O_i near the o-HfO2(100)/a-SiO2 interface (6.2 Å deep in the amorphous SiO2 measured from interface #2, number of Si bonds 2 for charge 0 e and 2 for charge -2 e) was studied in DFT-HSE06 (remark: one site in one model; a metastable level; the defect moves or rebonds away from this site; its depth differs with its charge; this method missed its lab check), where its ε(0/-1) − E_VBM (orthorhombic HfO2) equals 3.20 eV, its transition level below conduction band of orthorhombic HfO2 (0/-1) equals 2.83 eV, its trap energy ET − EV for the 0/-1 transition, with respect to the a-SiO2 valence band equals 3.72 eV, its trap level (0/-1) below EC of a-SiO2 equals 3.75 eV, its ε(-1/-2) − E_VBM (orthorhombic HfO2) equals 2.54 eV and its transition level below conduction band of orthorhombic HfO2 (-1/-2) equals 3.49 eV.